diamond-cubic germanium in Fd-3m, Cr on a lattice site, charge -1, 3 unpaired electrons | DFT-r2SCAN | distance from Cr to Ge (the nearest Ge): 2.44 Å | stretching force constant between Cr and Ge (the nearest Ge): 7.7 eV/Å² | distance from Cr to Ge (the 2nd to 4th nearest Ge): 2.44 Å | stretching force constant between Cr and Ge (the 2nd to 4th nearest Ge): 7.0 eV/Å²